DFT results

compound  space group  case  method  remark  result
EtOH adsorbed on β-Si3N4(0001) with 6.0 OH and 6.0 NH per nm²  -  coverage 0.67 per nm², intact  RPBE-D3//r2SCAN+rVV10  not checked against measurements; the surface is metastable, as it has a lower form  adsorption energy, defined as E(adsorbate/surface) − E(surface) − E(free adsorbate) -0.66 eV
Ag on Se's site in free-standing monolayer 2H-MoSe2  -  -  rev-vdW-DF2  not checked against measurements  formation energy when neutral (from fcc Ag and solid Se) 3.07 eV
gaseous BH(NEt2)  -  name: (diethylamido)hydridoboron  ωB97M-V//ωB97X-D3(BJ)  -  energy change of the cation on relaxation from the neutral geometry -1.32 eV
amorphous InGaZnO4 (cooled at 270 K/ps)  -  In atom (with a share of the trapped electrons; neighbours O at 2.17, 2.24, 2.25 and 2.55 Å; nearest metal In at 2.86 Å; 0.99 Å from the defect) at an O vacancy (charge 0; the missing O was bonded to 2 In and 1 Ga; nearest metals In at 1.0 Å, In at 2.2 Å, Ga at 2.9 Å, Ga at 3.4 Å and Zn at 3.7 Å)  HSE06 on r2SCAN geometries  such values missed their lab check, which had only other elements; a learned potential made the glass; the structure isn't a minimum in HSE06  ¹¹⁵In quadrupolar coupling constant C_Q -242 MHz; EFG asymmetry parameter η 0.40
oxygen vacancy in amorphous indium–gallium–zinc oxide (In:Ga:Zn atomic ratio 1:4:1)  -  N = 174 atoms, sample 3  HSE06  a learned potential made the glass; not checked against measurements; the RPA puts such levels lower in energy  E_c − E(+2/0), lowest-energy site for each charge state 0.15 eV
monoclinic HfO2  P21/c  interstitial Cu, charge 0, spin 1/2, about C1 symmetry, nucleus: Hf with 7 O at 2.04 to 2.29 Å, 4.29 Å from the atom with the most spin  r2SCAN on HSE06 geometries  this charge is never the stable one  site spin magnetisation (Voronoi-cell integration) 0.022 electrons
P21/c ZrO₂ with 3.12% of the cations replaced by Lu and 3.12% by Ta  -  zero pressure, one Zr₃₀LuTaO₆₄ SQS  r2SCAN+rVV10  -  Bader charge of Lu (average) 2.21 e; Bader charge of Zr (average) 2.68 e; Bader charge of Ta (average) 3.03 e; Bader charge of O (average) -1.34 e
5-fold site of α-AlF₃(01-12)  -  reaction Al* + 3 F* + CH4(g) → Al vacancy + AlF2(CH3)(g) + HF(g) at a top Al atom (originally bonded to 5 F), cell area 1.92 nm²  ωB97M-V//r2SCAN+rVV10  r2SCAN+rVV10 missed its lab check on which materials etch  energy of the overall reaction per atom removed 7.15 eV
amorphous In-Zn oxide (In:Zn = 1:5)  -  O atom (bonded to 3 Zn; to 4 Zn without the defect; 3.37 Å from the defect) at an O vacancy holding one H (charge -1; as H on metal; the missing O was bonded to 4 Zn; nearest metals Zn at 1.8 Å, Zn at 1.9 Å, Zn at 2.4 Å, Zn at 2.6 Å and Zn at 3.2 Å)  r2SCAN  such values missed their lab check; a learned potential made the glass; it may ionize in a larger cell; metals trap two of the electrons, and in HSE06 such forms are almost never as stable as charge +1; the sign means little, as η is near 1  ¹⁷O QCC (C_Q) -2.83 MHz; EFG asymmetry parameter η 0.96
interstitial O in non-crystalline In-Ga oxide of metal ratio In:Ga = 1:5  -  at a site where it rests at charge 0 as a peroxide ion, with O bonded to Ga at 1.88 Å, Ga at 1.96 Å, and O bonded to Ga at 1.87 Å, Fermi level at the conduction band minimum, against ½O2  DD-PBE0  a learned potential made the glass; not checked against measurements, and a related check on crystals missed; one site in one model  formation energy at charge 0 1.19 eV; formation energy at charge -2 -2.17 eV
SiCl₂N(CH₃)₂ on Si-terminated Mo₃Si(110)  -  -  r2SCAN+rVV10//rev-vdW-DF2  the same calculation in rev-vdW-DF2 missed its lab check  formation energy w.r.t. CH₄(g), NH₃(g), SiH₄(g), HCl(g) and H₂(g) -1.82 eV
silicon (100)-(2×1) whose dimers each hold one OH and one hydrogen, with all OH on the same side of the row  -  etch step (*Si)2(*SiH)Si(OH) + H2O(g) → (*Si)(*SiH)Si(OH)2 + *SiH (H2O breaking the Si-Si back bond), cell area 1.18 nm²  RPBE//r2SCAN+rVV10  r2SCAN+rVV10 missed its lab check on barriers  activation energy from the adsorbed state 1.75 eV; transition-state energy relative to the separated reactants 1.47 eV; reverse activation barrier, E_a,rev 1.39 eV
Si₃₀C₁₀O₅₅H₃₀ supercell representing OSG (SiCOH) with 1 terminal methyl per 3 Si  -  one N2 molecule, at the bottleneck in one periodic cell, closest contact 2.46 Å between N of the gas and H of the glass, opening centred 0.53 Å from the nearest atom of the undisturbed structure  transition-state theory on r2SCAN+rVV10  not checked against measurements; the glass is a bond-switching model; uncertain by an order of magnitude or more; a real film may be far more permeable  log₁₀ gas permeability in mol·m/(m²·s·Pa), that cell, dilute limit, 25 °C -24.9; log₁₀ gas permeability in mol·m/(m²·s·Pa), that cell, dilute limit, 200 °C -21.1; log₁₀ gas permeability in mol·m/(m²·s·Pa), that cell, dilute limit, 400 °C -19.1
amorphous indium-gallium oxide (2:1 In:Ga)  -  O atom (neighbours Ga at 2.00 Å (which has 5 O), In at 2.09 Å (5 O), In at 2.16 Å (6 O), In at 2.44 Å (7 O)), quenched sample no. 2, free of defects  LAK ΔSCF on r2SCAN geometries  not checked against measurements; a learned potential made the glass  ΔE_B(O 1s) with respect to the pristine-film O average -0.49 eV
clean (0001) surface of cobalt  -  C atom (bonded to 3 H and Si; one of 3 alike) of intact adsorbed SiMe3Cl, coverage 1.19 × 10¹⁴ cm⁻²  r2SCAN on r2SCAN+rVV10 geometries  at best metastable, as a reacted form is lower; the hole is probably overscreened in this small cell  final-state Bader charge of C, including the core-hole charge -1.46 e; Bader electrons gained by the adsorbate upon core-hole creation (overestimates the charge transfer) 0.31
bilayer-stepped 4H-SiC(000-1):H surface  -  reaction H* + H* → H2(g) (recombinative desorption) at an atom of a step's edge and a top atom bonded to it (Si-H and C-H), surface supercell of 2.62 nm²  ωB97M-V//r2SCAN+rVV10  not checked against measurements  energy of reaction to the separated products 3.06 eV; surface reaction energy excluding product desorption 2.94 eV; ΔE_des of the gaseous product 0.12 eV
third transition state in the aqueous cleavage of the Ti-O bond of Ti(OH)3-OSi(OH)3 (a cluster model of a silicate of Ti) by HF  -  3 further explicit waters, etchant at 1 mol/L, a path on which the metal first binds the new group; at this point: Ti-O breaks  B3LYP-D4/C-PCM  -  distance between the central Ti and the leaving O 2.832 Å; abs(ν_imag) 80 cm-1
gaseous Ni(dmap)  -  name: (1-dimethylamino-2-propoxo)nickel  ωB97M-V without VV10//ωB97X-D3(BJ)  not checked against measurements  mean static electronic polarizability volume α′ 15.4 Å^3
gaseous Mo(EtCp)H2⁺  -  triplet, rearranged, cation of: (ethylcyclopentadienyl)dihydridomolybdenum  PBE0-D3(BJ)//ωB97X-D3(BJ)  -  ΔE(triplet → singlet) excluding zero-point energy 0.32 eV; E_el(quintet) − E_el(triplet) 0.29 eV
oxygen vacancy in amorphous indium–gallium–zinc oxide (In:Ga:Zn atomic ratio 1:1:2)  -  -  DD-PBE0  a learned potential made the glass; may be too deep; leaves out levels buried in the valence band; some of its traps are shallow in r2SCAN, and may ionise in a larger cell  SD over sites of the filled KS defect level, q = 0 0.36 eV
NiAl  Pm-3m  Fe migration by the vacancy mechanism, on Al's site, paired with a vacancy of Al, rich limits set by the pure elements or spontaneous vacancies, ignoring other compounds  RPBE on r2SCAN geometries  the same calculation in r2SCAN missed its lab check; diffusion in real samples may be far faster  Q with thermal equilibrium vacancies (Ni-rich limit) 2.79 eV; Q with thermal equilibrium vacancies (Al-rich limit) 3.83 eV
O dangling bond (backed by one Si) with added H near the interface of SiO2 on Si(001)  -  d_int = 4.0 Å (in a-SiO₂, from interface #1)  HSE06  one site in one model; a lower structure may be missing; this method missed its lab check  binding energy relative to an isolated H atom with the Fermi level at the Si valence band maximum (positive = bound) 4.64 eV; hydrogen binding energy referenced to the free atom for a Fermi level in the middle of the silicon band gap (positive when bound) 4.08 eV; energy required to remove H as a free atom with E_F at the bottom of the Si conduction band 3.51 eV
bare copper(111)  -  reaction [C2H2O2]H* + RuO4 → [C2H2O2]ORuO2(OH)* at a full inhibitor layer of acetic acid (bound by AcOH → C2H3O2* + ½ H2; 6.7 per nm²), 1.48 nm² slab cell, gas phase at 10 Pa  transition-state theory on optB88-vdW//r2SCAN+rVV10  not checked against measurements; from a constrained structure, not a true saddle; the adsorbed precursor is ionized, so this holds only at about one per cell; with estimated vibrations  Arrhenius activation energy of the reaction from the adsorbed state at 250 °C 0.32 eV; decadic logarithm of the rate coefficient in s⁻¹ for reaction out of the adsorbed state at 250 °C 8.5; log10 of the forward turnover frequency in s⁻¹ at 250 °C, neglecting the reverse reaction 4.0
gaseous TaCl  -  -  ωB97M-V//PBE0-D3(BJ)  spin-orbit coupling is treated only roughly; a ground state's spin is unsure; the program warned about an electronic state  ground-state 2S+1 3